Calculated properties

| Compound | Symmetry | System | Theory | Mössbauer isomer shift (IS) of iron-57 [mm/s] |
|---|---|---|---|---|
| Ta5Mo6Fe | Immm | element: Fe | r²SCAN, calibrated | 0.01 |
| FeRh$_{4}$Al$_{5}$ | P4/mmm, No. 123 | element: Fe | r²SCAN, calibrated | 0.27 |